Within ωB97X-D3(BJ), gaseous Rh(SiHCl2)(PF3)2 is found to have a molecular dipole moment of 2.56 D. a T-phase (P42/nmc) HfO2 (101) film with 6 layers of metal ions and vacuum on both sides (indexed on a 3.6 × 3.6 × 5.2 Å cell, bare, doped with 1 Ta for Hf and 1 N for O per 45 Å² cell, dopants in the outermost cation layer) was studied in r2SCAN on r2SCAN+rVV10 geometries (remark: not checked against measurements; the doped film is only metastable), where its solution energy (taking up monoclinic TaON and giving off monoclinic HfO2) equals 0.226 eV per Ta and its vacuum-level step change ΔΔE_vac (doped minus undoped, dopant side minus opposite side) equals 0.08 eV. CO(ads) on Rh(111) was studied in detailed balance with unit sticking on rev-vdW-DF2 (remark: this method missed its lab check on binding energies), where its log10 of the rate constant for desorption in s⁻¹ at 200 °C equals -5.7, its log10 of the rate constant for desorption in s⁻¹ at 300 °C equals -1.9 and its log10 of the rate constant for desorption in s⁻¹ at 400 °C equals 0.7. Within rev-vdW-DF2//r2SCAN+rVV10, the reaction O-H* + SiPh(OMe)3 → O-SiPh(OMe)2* + MeOH (first ligand exchange) on amorphous SiO2 with a surface OH concentration of 4.1 per nm² (1.45 nm² slab cell) (remark: not checked against measurements; one patch of a glass that a learned potential made) is found to have an adsorption energy prior to reaction, negative for binding of -1.38 eV, an E_rxn (separated products vs. separated reactants) of -0.84 eV, a best-site reaction energy including product desorption, from separated reactants to separated products (best of the sites found) of -0.95 eV, a reaction energy ΔE, separated reactants → adsorbed products (before desorption) of -1.20 eV and an E_des of the gaseous product of 0.35 eV. Within HSE06 on r2SCAN geometries, an In atom (bonded to 6 O; 3.41 Å from the defect) at interstitial H (charge -1; as a hydroxyl; nearest metals Ga at 2.4 Å, In at 2.8 Å, In at 3.0 Å, In at 3.1 Å and In at 3.1 Å) in amorphous In-Ga-Zn-O (In:Ga:Zn = 10:1:1) (remark: such values missed their lab check, which had only other elements; a learned potential made the glass; metals trap two of the electrons, and in HSE06 such forms are almost never as stable as charge +1; includes a lasting rearrangement of the glass) is found to have a ¹¹⁵In C_Q of -149 MHz. Within r2SCAN+rVV10//rev-vdW-DF2, the reaction Mo(C6H6)2* + O* → Mo(cyclo[CCHCHCHCHCH])(C6H6)* + OH* on Mo(110) (remark: the same calculation in rev-vdW-DF2 missed its lab check) is found to have a barrier height from the separately adsorbed reactants of 1.41 eV. Cr_{i} in anatase titanium(IV) oxide (under the most favourable growth conditions for the dopant, Δμ_Cr = -0.15 eV relative to the elemental phase) was studied in r2SCAN with HSE06 band edges (remark: a lower state may be missing; an unsure finite-size correction; not checked against measurements), where its ΔE_f(q = +6) with the Fermi energy at the VBM equals -13.71 eV and its ΔE_f(q = +5) with the Fermi energy at the VBM equals -13.16 eV. The reaction Si-N + HBr → Si-Br + H-N of one molecule with one Si-N bond in hydrogenated amorphous silicon carbonitride (SiCN:H) with 39% H (modelled as Si36N22C28H54) (lowest found in a search over such bonds) was studied in rev-vdW-DF2 on r2SCAN+rVV10 geometries (remark: barely checked against measurements; the glass is a bond-switching model; probably about 0.2 eV too low, to judge by coupled cluster on molecules), where its energy of the transition state with respect to the separated reactants (free molecule and glass) equals -0.13 eV. Within r2SCAN+rVV10, a neutral Sn atom on Si's site in 4H-SiC(11-20) covered by adsorbed hydrogen (periodic cell with a 1.07 nm² cross section) is found to have a change in the cell's outward dipole (with Sn in the top atomic layer, from the slab with Sn in the fifth atomic layer) of 0.05 e Å, a change in the cell's outward dipole (with Sn in the second atomic layer, from the slab with Sn in the fifth atomic layer) of 0.03 e Å, a change in the cell's outward dipole (with Sn in the third atomic layer, from the slab with Sn in the fifth atomic layer) of 0.00 e Å and a change in the cell's outward dipole (with Sn in the fourth atomic layer, from the slab with Sn in the fifth atomic layer) of 0.01 e Å. a free pair of neutral tin and bismuth atoms (lowest electronic state found, unrestricted calculation) was studied in scalar-relativistic r2SCAN, where its N↑ − N↓ at 1 Å separation equals 1, its N↑ − N↓ at 1.1 Å separation equals 1, its N↑ − N↓ at 1.2 Å separation equals 1, its N↑ − N↓ at 1.3 Å separation equals 1, its N↑ − N↓ at 1.4 Å separation equals 1 and its N↑ − N↓ at 1.5 Å separation equals 1. Within RPBE, pseudomorphic Ru/Rh(110) (remark: the same calculation in r2SCAN+rVV10 missed its lab check on wetting) is found to have an energy per atom to add ML 1, referenced to strain-free bulk metal (negative if wetting) of 0.44 eV, an energy change per atom on transferring metal from its unstrained bulk to monolayer 2 of 0.04 eV, an energy change per atom on transferring metal from its unstrained bulk to monolayer 3 of 0.09 eV, an areal energy cost of depositing the first monolayer from the bulk metal (negative if favorable) of 0.67 J/m², an E_b(1 ML) = (E_slab + N E_atom − E_ML/slab)/N of 5.54 eV and a subsurface burial energy of the first monolayer, per atom (negative if burial is favored) of -0.35 eV. the aqueous oxidation of the Si-Si bond of SiH(OH)2-SiH3 (a cluster model of silicon) by peracetic acid (3 further explicit waters, etchant at 1 mol/L, multistep oxidation) was studied in ωB97M-V/SMD//B3LYP-D4 (remark: this method missed its lab check; in ωB97M-V/SMD it lies below a neighboring minimum, so is no barrier from that side), where its relative Gibbs energy of TS1 (Si-O bond forming and H transfer, 25 °C, separated reactants taken as zero) equals 59.2 kJ mol⁻¹. the gas-phase dissociative electron attachment e⁻ + GaMe(OAc) → GaMe + OAc⁻ was studied in CCSD(T)//ωB97X-D3(BJ) (remark: not checked against measurements), where its E_th (thermochemical, 0 K) equals -0.10 eV. a free-standing (100) slab of monoclinic (P21/c) HfO2 with 4 cation layers (pristine surface) was studied in r2SCAN+rVV10 (remark: not checked against measurements), where its cation Bader charge averaged over cation layer 1 on both sides (layer 1 = outermost) equals 2.57 e and its cation Bader charge averaged over cation layer 2 on both sides (layer 1 = outermost) equals 2.64 e. Silicon hopping between interstitial positions in titanium (Ti) in P6_3/mmc, #194 was studied in optB86b-vdW on r2SCAN geometries (remark: not checked against measurements), where its highest saddle-point energy along the Si diffusion path relative to bulk Si equals 1.03 eV. Within GGA-PBEsol, antipolar orthorhombic (Pbca) Hf0.5Zr0.5O2 with Al on 12.5% of the cation sites and compensating vacancies on 3.12% of the O sites (stress-free, one quasi-random Hf14Zr14Al4O62 cell) (remark: not checked against measurements; the polar phase is strongly distorted; a more distorted form of the stress-free polar phase is lower) is found to have an E − E_Pca2_1 of -1.8 meV per formula unit.